DFT results

Hf2Rh6C (Fm-3m), neutral O interstitial, 36-atom cell by HSE => density of states N(E) averaged over approximately EF ± 0.4 eV 0.459 states/eV per atom